DFT results

With r2SCAN+rVV10, we obtain for a (1 0 2)-oriented surface of MgHgGe2P4 in I-4, No. 82 a surface energy of 0.89 J/m2.

With DFT-r2SCAN, we obtain for LuMoO4 in I41/a, No. 88 a volume of 11.9 Å³/atom.

With Boltzmann equation in r2SCAN, we obtain for KZnScTe3 in Cmcm, No. 63 a share of the lattice thermal conductivity that is tunnelling between modes at 300 K by the Boltzmann equation in r2SCAN of 9.37 %, a ratio of the best direction's lattice thermal conductivity to the worst's at 300 K by the Boltzmann equation in r2SCAN of 5.43, a lattice thermal conductivity in its worst direction at 300 K by the Boltzmann equation in r2SCAN of 0.41 W/(m K), a mean width of the phonons, as a share of their frequency, at 300 K by the Boltzmann equation in r2SCAN of 3.38 % and a mean lattice thermal conductivity in r2SCAN at 300 K of 1.31 W/(m K).

Calculations on BaPd3Sb in Imma with DFT-r2SCAN yield a volume of 24.1 Å³/atom.

With DFT-r2SCAN, we obtain for L12 Pd3Au a volume of 15.6 Å³/atom.

With DFT-HSE06, we obtain for CuMg2InSe4 in Pmn21, No. 31 a magnetic moment of 0.00 μB/atom.

Calculations on a (10-10)-oriented surface of Nb2Ni3Ga in P63/mmc, No. 194 with DFT-r2SCAN yield a surface energy of 2.40 J/m2.

With a calculation of effective masses (r2SCAN on HSE06's structure, without spin-orbit coupling), we obtain for 2H-SiC in P63mc (remark: or more) an electrons' least distance to the next band, among the states near their edge of 5.00 eV and an electrons' distance to the next band at their edge of 5.00 eV.

Calculations on Sc6MoO12 in R-3, No. 148 with DFT-HSE06 yield a magnetic moment of 0.00 μB/atom.

With DFT-r2SCAN, we obtain for Al2Te3 in Cc, No. 9 a formation energy of -0.55 eV/atom. Experimentally, Al2Te3 (phase not stated) has a formation enthalpy of -318.8 kJ/mol (298 K).

With DFT-r2SCAN, we obtain for Sc2Ir6B in Fm-3m a bulk modulus of 269 GPa.

Calculations on GeMo2O8 in P2/c, No. 13 with DFT-HSE06 yield a lattice thermal conductivity along a at 300 K by the Boltzmann equation in HSE06 of 6.92 W/(m K), a lattice thermal conductivity along b at 300 K by the Boltzmann equation in HSE06 of 5.39 W/(m K), a lattice thermal conductivity along c at 300 K by the Boltzmann equation in HSE06 of 7.70 W/(m K), a free path beyond which half of the heat is carried at 300 K by the Boltzmann equation in HSE06 of 43.8 nm, a mean lattice thermal conductivity with one isotope of each element at 300 K by the Boltzmann equation in HSE06 of 6.52 W/(m K) and a share of the heat-carrying phonons' scattering that is by four-phonon collisions at 300 K by the Boltzmann equation in HSE06 of 3.9 %.

Calculations on KPtPb4 in Immm, No. 71 with DFT-r2SCAN yield a magnetic moment of 0.00 μB/atom.

With DFT-HSE06, we obtain for In4AsP3 in Amm2, No. 38 (remark: without LO-TO splitting) a highest zone-center phonon of 327 cm-1.

Calculations on Ti2GeH in I4/mcm with linear response in r2SCAN yield an electron-phonon coupling λ in r2SCAN, with any correction for spin-orbit coupling of 0.28.

Calculations on Cs2RuCl6 in Fm-3m, No. 225 with r2SCAN+rVV10 yield a magnetic moment of 0.00 μB/atom.

With DFT-r2SCAN, we obtain for Ca2ZrO4 in Pbca a volume of 13.9 Å³/atom.

With DFT-r2SCAN, we obtain for a (11-20)-oriented surface of HgZnSeS in R3m, No. 160 a surface energy of 0.17 J/m2.

Calculations on the (111) surface of Bi2MgMnO6 in P21/c with DFT-r2SCAN yield a surface energy of 1.16 J/m2.

With r2SCAN with independent particles and HSE06's gap, we obtain for CdAlSbTe in R3m, No. 160 a spread of the onset of absorption between polarisations of 0.18 eV, an electronic permittivity by independent particles of 8.54, a limiting solar efficiency of a film 500 nm thick of 19.6 % and an absorption coefficient at 589 nm of 1.02 per μm.

Calculations on Ta2N in P-31m with DFT-r2SCAN yield a volume of 13.3 Å³/atom.

Calculations on Th2SeI2 in R-3m with isotropic Eliashberg theory in PBEsol yield a superconducting temperature by isotropic Eliashberg theory of 0.0 K.

Calculations on ScNi2 in Fd-3m, No. 227 with DFT-r2SCAN yield a shear modulus of 67 GPa and a Young's modulus of 177 GPa.

With AMSET without the carriers' screening of phonons (r2SCAN's bands fitted to HSE06's, with spin-orbit coupling), we obtain for HgZn2Te3 in Cc, No. 9 a Seebeck coefficient with 10¹⁹ electrons per cm³ at 900 K by AMSET of -155 μV/K and a rate at which polar phonons scatter electrons in the pure crystal at 900 K of 81.5 per ps.